First-principles data

Crystal	Space group	Method	Minimum first-shell distance around Si [angstrom]	First-shell Si bond distance (max.) [angstrom]
monoclinic Ge<sub>5</sub>Si<sub>5</sub>C<sub>2</sub>	Cm, No. 8	r2SCAN meta-GGA	1.979	2.480
monoclinic silica (SiO<sub>2</sub>)	Cc, No. 9	HSE06 hybrid DFT	1.602	1.610
monoclinic Si<sub>5</sub>C<sub>2</sub>Sn<sub>3</sub>	Cm, No. 8	r2SCAN meta-GGA	1.810	2.744
monoclinic Ir<sub>2</sub>Ni<sub>2</sub>Ge<sub>3</sub>Si	Pm, No. 6	r2SCAN meta-GGA	2.377	2.478
monoclinic Ag<sub>4</sub>Cd<sub>2</sub>SiGeS<sub>8</sub>	Pm, No. 6	HSE06 hybrid DFT	2.125	2.142